Computed values

At the PET-OMAD-S (machine-learned potential) level, rock-salt HfN (space group Fm-3m) (at 12 GPa) shows a longitudinal wave speed c_L in a polycrystal of 6.056 km s⁻¹, an aggregate shear-wave velocity V_S of 3.489 km s⁻¹ and a θ_D^el of 520.8 K. In the lab, HfN (NaCl type, Fm-3m) at ambient pressure shows a Debye temperature of 291 K (298 K, diffraction, X-ray Debye-Waller factors).

At the DFT (PBEsol) level, alpha-LiAlO2 (sheared by +3.38% between the [0001] and [1-100] axes) shows a longitudinal wave speed c_L in a polycrystal of 9.238 km s⁻¹, an aggregate shear-wave velocity V_S of 5.611 km s⁻¹ and a θ_D^el of 920.5 K. In experiments on unstrained LiAlO2 (phase not stated), the Debye temperature is 676 K (calorimetric, low-temperature heat capacity).

At the PET-OMAD-S (machine-learned potential) level, half-Heusler ScNiSb shows a longitudinal wave speed c_L in a polycrystal of 5.310 km s⁻¹, an aggregate shear-wave velocity V_S of 3.039 km s⁻¹ and a θ_D^el of 381.3 K.

According to PET-OMAD-S (machine-learned potential), pyrite-type FeTe2 has a longitudinal wave speed c_L in a polycrystal of 4.967 km s⁻¹, an aggregate shear-wave velocity V_S of 3.005 km s⁻¹ and a θ_D^el of 364.8 K.

According to PET-MAD-S 1.6 (machine-learned potential), B2 TiOs has a longitudinal wave speed c_L in a polycrystal of 5.045 km s⁻¹, an aggregate shear-wave velocity V_S of 2.697 km s⁻¹ and a θ_D^el of 365.8 K.

At the DFT (PBE) level, NbVIr6 (space group #225) shows a longitudinal wave speed c_L in a polycrystal of 5.710 km s⁻¹, an aggregate shear-wave velocity V_S of 3.393 km s⁻¹ and a θ_D^el of 457.9 K.

At the PET-OMAD-S (machine-learned potential) level, NbTiMo2 (space group Fm-3m) shows a longitudinal wave speed c_L in a polycrystal of 5.091 km s⁻¹, an aggregate shear-wave velocity V_S of 2.008 km s⁻¹ and a θ_D^el of 269.9 K.

According to PET-OMAD-S (machine-learned potential), antiperovskite Sc3InN (space group #221) has a longitudinal wave speed c_L in a polycrystal of 6.508 km s⁻¹, an aggregate shear-wave velocity V_S of 3.980 km s⁻¹ and a θ_D^el of 506.8 K.